Simulation summary

Task: estimate the DFT-LDA result for Na2LiSb (#225) (remark: doubtful: it includes the strain energy of another functional's geometry).
Answer: mixing enthalpy with respect to Fm-3m Li3Sb and Fm-3m Na3Sb 110.2 meV/atom

Task: estimate the HSE06 hybrid DFT result for ordered Na2.5Li0.5Sb (#123) (remark: doubtful: the cell and its end members may not have kept one structure).
Answer: mixing enthalpy with respect to Fm-3m Li3Sb and Fm-3m Na3Sb 59.41 meV/atom

Task: estimate the r2SCAN meta-GGA result for NaLi2Sb (Fm-3m).
Answer: mixing enthalpy with respect to Fm-3m Li3Sb and Fm-3m Na3Sb -27.39 meV/atom